Simulation summary

Al3InO8Zn2 in Cm, -4.5% biaxial strain in the (100) plane by DFT (PBE) (remark: doubtful) → harmonic mean of the directional hole effective masses 1.793 m0
O4RbTc in I41/a, at 3 GPa by DFT (PBEsol) (remark: doubtful) → harmonic mean of the directional hole effective masses 4.167 m0